Computed values

| Formula | Symmetry | Case | Functional | Result |
|---|---|---|---|---|
| RhCu | I4₁/amd | (001) surface, 11.1 Å film | DFT (LDA) | density of electronic states g(E) within roughly 0.2 eV on either side of the Fermi level 1.586 states/eV per atom |
| La₂Zn₂In | P4/mbm | (100) surface, 14.4 Å film | PET-OMAD-S (machine-learned potential) | γ_surf 0.89 J/m² |
| Ge₃Si₈C | P3m1 | Sn at the Si position (SnSi) (site 5 of 8), 1 in 32 | DFT (PBEsol) | energy of substitution 0.80 eV |
| Cs2Sr2AsBi | P4mm | Sn substituting for Bi, 1 in 4 | vdW-DF-cx | M_tot per cell 1 μ_B; highest spin moment of any atom 0.503 μ_B |
| Fe₁₁Si₅ | Pm3̄m | Ru at the Fe position (RuFe) (next to 3 Fe and 5 Si), 1 in 22 | PET-OMat-S (machine-learned potential) | energy of substitution 0.12 eV |
| Cr2WMoN4 | P3m1 | F substituting for N (site 3 of 8), 4.17% F | optB88-vdW | density of electronic states g(E) within roughly 0.4 eV on either side of the Fermi level 0.628 states/eV per atom |
| Sc₄Pd₂AuGa | R3̄m | (101̄0) surface, 4.0 Å film | hybrid DFT (HSE06) | workfunction 3.21 eV |
| Ta3Nb3Ga2N2 | Cm | - | DFT (PBEsol) | V/N 14.2 Å³/atom |